First-principles data

* diamond cubic Si [Fd-3m], Pd on Si's site, in its lowest form at each charge: r2SCAN elastic dipole P at charge +2, Fermi level at the valence band maximum, with Pij = P δij (positive for expansion of the host) -0.2 eV
* diamond (C), Cu(C), charge-state-specific ground-state geometry: r2SCAN one third of the trace of the isotropic elastic dipole tensor, Tr(P)/3, in the 0 charge state (positive if the defect expands the lattice) 25.4 eV
* body-centered cubic Mo, Ti(Mo): PBEsol (remark: this method missed its lab check) principal value of the isotropic elastic dipole tensor, P (positive = expansive) -0.6 eV
* 3C-SiC [F-43m], Mg(i), at the lowest point of the migration energy curve: HSE06 (remark: not checked against measurements) elastic dipole P at charge +2, Fermi level at the valence band maximum, with Pij = P δij (positive for expansion of the host) 18.8 eV
* CsCl-type RuAl, Ta(Ru): PBEsol (remark: not checked against measurements) principal value of the isotropic elastic dipole tensor, P (positive = expansive) 9.4 eV
* diamond-cubic Ge, Zn(i), charge-state-specific ground-state geometry: DD-r2SCAN elastic dipole P at charge +1, Fermi level at the valence band maximum, with Pij = P δij (positive for expansion of the host) 8.0 eV
* alpha-Al, Y(Al): PBEsol (remark: this method missed its lab check) principal value of the isotropic elastic dipole tensor, P (positive = expansive) 8.3 eV
* CsCl-type NiAl, Zn(Al): RPBE (remark: not checked against measurements) principal value of the isotropic elastic dipole tensor, P (positive = expansive) 0.2 eV